DFT results

Crystal  Space group  Method  Mean distance from Ti to its 8 nearest neighbours [Å]
TiNbRe2  C2/m  DFT (r2SCAN)  2.726